rev-vdW-DF2 gives the reaction MoHCp(CO)3(g) + 5 O2(g) → Mo(s) + 5 CO2(g) + 3 CO(g) + 3 H2(g) (remark: this method missed its lab check, putting depositions too far uphill) an electronic energy of reaction of -17.46 eV, a free energy change of the reaction at 200 °C, 1 bar of each gas of -20.91 eV, a free energy change of the reaction at 300 °C, 1 bar of each gas of -21.54 eV and a free energy change of the reaction at 400 °C, 1 bar of each gas of -22.17 eV.